{"formula": "Ca2Pd4GaSb3", "sg": "P-4m2", "xc": "r2SCAN meta-GGA", "wavelength of the dip in reflectivity [nm]": 430, "reflectivity at the dip [%]": 26}
{"formula": "La5SbTe4", "sg": "I4/mmm", "xc": "r2SCAN+rVV10", "wavelength of the dip in reflectivity [nm]": 700, "reflectivity at the dip [%]": 19}
{"formula": "Mg2ZrZn9", "sg": "R-3m", "xc": "r2SCAN meta-GGA", "wavelength of the dip in reflectivity [nm]": 630, "reflectivity at the dip [%]": 57}
{"formula": "Ti2VFe", "sg": "P4/mmm", "xc": "r2SCAN meta-GGA", "wavelength of the dip in reflectivity [nm]": 390, "reflectivity at the dip [%]": 50}
{"formula": "MoRu3", "sg": "P-6m2", "xc": "r2SCAN meta-GGA", "wavelength of the dip in reflectivity [nm]": 600, "reflectivity at the dip [%]": 66}
{"formula": "Hf2S3", "sg": "R-3", "xc": "r2SCAN meta-GGA", "wavelength of the dip in reflectivity [nm]": 510, "reflectivity at the dip [%]": 13}
{"formula": "PaCoAl", "sg": "P-62m", "xc": "r2SCAN meta-GGA", "wavelength of the dip in reflectivity [nm]": 700, "reflectivity at the dip [%]": 55}
{"formula": "AgBiSn2S4", "sg": "P2/m", "xc": "r2SCAN meta-GGA", "wavelength of the dip in reflectivity [nm]": 410, "reflectivity at the dip [%]": 45}
{"formula": "MgPd6Al8", "sg": "R-3", "xc": "r2SCAN meta-GGA", "wavelength of the dip in reflectivity [nm]": 410, "reflectivity at the dip [%]": 34}
{"formula": "La7Ag", "sg": "Fm-3m", "xc": "r2SCAN meta-GGA", "wavelength of the dip in reflectivity [nm]": 610, "reflectivity at the dip [%]": 72}
{"formula": "CuZn2SnSe4", "sg": "I-42m", "xc": "r2SCAN+rVV10", "wavelength of the dip in reflectivity [nm]": 590, "reflectivity at the dip [%]": 20}
{"formula": "Ca3LaPt2", "sg": "Pmc21", "xc": "r2SCAN meta-GGA", "wavelength of the dip in reflectivity [nm]": 430, "reflectivity at the dip [%]": 22}
{"formula": "Sr2MgSbO6", "sg": "R-3", "xc": "r2SCAN meta-GGA", "wavelength of the dip in reflectivity [nm]": 650, "reflectivity at the dip [%]": 1}
{"formula": "BaCa5Au6", "sg": "P2/m", "xc": "r2SCAN meta-GGA", "wavelength of the dip in reflectivity [nm]": 480, "reflectivity at the dip [%]": 28}
{"formula": "Pd2PtZn8", "sg": "C2/m", "xc": "r2SCAN meta-GGA", "wavelength of the dip in reflectivity [nm]": 430, "reflectivity at the dip [%]": 42}
{"formula": "Y3Zn2Ga", "sg": "P4/mmm", "xc": "r2SCAN meta-GGA", "wavelength of the dip in reflectivity [nm]": 480, "reflectivity at the dip [%]": 52}
{"formula": "BaRhIn6", "sg": "P4/mmm", "xc": "r2SCAN meta-GGA", "wavelength of the dip in reflectivity [nm]": 720, "reflectivity at the dip [%]": 54}
{"formula": "Sr2Ga3Al4Si", "sg": "P-4m2", "xc": "r2SCAN meta-GGA", "wavelength of the dip in reflectivity [nm]": 720, "reflectivity at the dip [%]": 52}
{"formula": "Ag2Ga2Al3", "sg": "P-1", "xc": "r2SCAN meta-GGA", "wavelength of the dip in reflectivity [nm]": 500, "reflectivity at the dip [%]": 77}
{"formula": "NbCr4Sn", "sg": "F-43m", "xc": "r2SCAN meta-GGA", "wavelength of the dip in reflectivity [nm]": 440, "reflectivity at the dip [%]": 56}
{"formula": "Y3RhIr2ZnSn2", "sg": "Amm2", "xc": "r2SCAN meta-GGA", "wavelength of the dip in reflectivity [nm]": 580, "reflectivity at the dip [%]": 44}
{"formula": "Ca8CuN2", "sg": "C2/m", "xc": "r2SCAN meta-GGA", "wavelength of the dip in reflectivity [nm]": 420, "reflectivity at the dip [%]": 26}
{"formula": "DyNiAl", "sg": "P-62m", "xc": "r2SCAN meta-GGA", "wavelength of the dip in reflectivity [nm]": 720, "reflectivity at the dip [%]": 49}
{"formula": "YMgAgCd", "sg": "F-43m", "xc": "r2SCAN meta-GGA", "wavelength of the dip in reflectivity [nm]": 550, "reflectivity at the dip [%]": 31}